DFT results

HSE06 run on BaSr₂La₄O₉ (R3) finished: enthalpy of mixing ΔH_mix from the R3 end members Ba₃La₄O₉ and Sr₃La₄O₉ = -0.909 meV atom⁻¹